Computed values

Within r2SCAN on r2SCAN+rVV10 geometries, a surface Cu atom (bonded to 9 Cu, and to Zr of the adsorbate; 0.3 Å below the adsorbate-free surface's top heavy atom) beside intact adsorbed ZrCl4 on pristine copper (111) substrate (coverage 1.14 per nm²) is found to have a Bader charge of Cu (ground state) of -0.39 e and a Bader charge of Cu (with the core hole, counting its charge) of 0.06 e.